At the r2SCAN+U level, CrV3O6 [P1, #1] shows a theoretical density of 4.98 g/cc and a signed distance to the hull of all other phases (positive above) of 6 meV atom⁻¹.